Computed values

Crystal; Symmetry; System; Functional; Remark; Resonant phonon-scattering frequency [THz]
IGZO; R3m; boron substituting for zinc, ordered cell, defect charge +1; HSE06 (partly with r²SCAN force constants) + T-matrix; "not checked against measurements; the defect's scattering is probably a little low; a weak resonance can come from the cell's size; the real, disordered material conducts heat much less well"; 2.2
zinc-blende boron monophosphide; F-43m; gallium substituting for boron, charge-neutral; PBEsol (partly with r²SCAN force constants) + T-matrix; not checked against measurements; 4.5
4H-carborundum; P6_3mc; chromium substituting for silicon, 4H crystal, h site of the Si sublattice, uncharged defect, spin 2S = 2; HSE06 (partly with r²SCAN force constants) + T-matrix; "not checked against measurements; leaves out scattering by the defect's spin or reorientation; from a small supercell, whose images affect the defect strongly"; 6.6
boron nitride; F-43m; arsenic substituting for nitrogen, charge-neutral; HSE06 (partly with r²SCAN force constants) + T-matrix; not checked against measurements; 8.3
germanium; -; hydrogen at a substitutional site, q = -3, off-site relaxation to a geometry resembling H_i + neighboring vacancy; PBEsol (partly with r²SCAN force constants) + T-matrix; "not checked against measurements; rough, as its electronic state depends on the k-points; the host's gap nearly or wholly closes in this functional; rough, as an atom is too loosely held to be harmonic; sensitive to a small gap between the defect's levels"; 1.1
diamond (carbon); -; cadmium at a substitutional site, charge state -2; r²SCAN + T-matrix; not checked against measurements; 5.9
aluminium arsenide; -; indium substituting for aluminum, charge-neutral; r²SCAN + T-matrix; not checked against measurements; 2.0
zinc-blende aluminium phosphide; -; antimony substituting for aluminum, charge-neutral; PBEsol (partly with r²SCAN force constants) + T-matrix; "not checked against measurements; from a small supercell, whose images affect the defect strongly; the force constants are rough"; 1.4
gallium(III) arsenide; -; interstitial boron atom, charge state +1; r²SCAN + T-matrix; "not checked against measurements; the defect's scattering is probably a little low; a weak resonance can come from the cell's size"; 3.7
β-trisilicon tetranitride; P6_3/m; zinc substituting for silicon, charge state -2; PBEsol (partly with r²SCAN force constants) + T-matrix; "not checked against measurements; the defect's scattering is probably a little low; a weak resonance can come from the cell's size; this method makes the pure crystal's conductivity far too high"; 4.6
gallium(III) nitride; -; molybdenum substituting for gallium, charge state +3; PBEsol (partly with r²SCAN force constants) + T-matrix; "not checked against measurements; the defect's scattering is probably a little low; a weak resonance can come from the cell's size; from a small supercell, whose images affect the defect strongly"; 7.4
indium(III) arsenide; -; beryllium substituting for indium, charge state -1; PBEsol (partly with r²SCAN force constants) + T-matrix; "not checked against measurements; the defect's scattering is probably a little low; a weak resonance can come from the cell's size; the host's gap nearly or wholly closes in this functional"; 2.4
gallium(III) antimonide; -; indium substituting for gallium, charge-neutral; r²SCAN + T-matrix; not checked against measurements; 1.4
magnesia; -; zinc substituting for magnesium, charge-neutral; r²SCAN + T-matrix; not checked against measurements; 5.0
elemental silicon; -; rhodium at a substitutional site, charge state +1; r²SCAN + T-matrix; not checked against measurements; 2.7
wurtzite beryllia; -; hydrogen substituting for oxygen, charge state +1; r²SCAN + T-matrix; "not checked against measurements; the defect's scattering is probably a little low; a weak resonance can come from the cell's size"; 6.2
rutile stannic oxide; -; hafnium substituting for tin, charge-neutral; HSE06 (partly with r²SCAN force constants) + T-matrix; not checked against measurements; 2.5
indium(III) phosphide; -; platinum substituting for indium, charge state -1; r²SCAN + T-matrix; "not checked against measurements; the defect's scattering is probably a little low; a weak resonance can come from the cell's size; rough, as its electronic state depends on the k-points"; 1.3
cubic boron monoarsenide; -; zinc substituting for boron, charge state -1; PBEsol (partly with r²SCAN force constants) + T-matrix; not checked against measurements; 3.3
aluminium nitride; -; barium substituting for aluminum, charge state -1; r²SCAN + T-matrix; "not checked against measurements; the defect's scattering is probably a little low; a weak resonance can come from the cell's size"; 2.6
α-aluminium oxide; -; cobalt substituting for aluminum, charge state -1, 3 unpaired electrons; HSE06 (partly with r²SCAN force constants) + T-matrix; "not checked against measurements; the defect's scattering is probably a little low; a weak resonance can come from the cell's size; leaves out scattering by the defect's spin or reorientation"; 5.3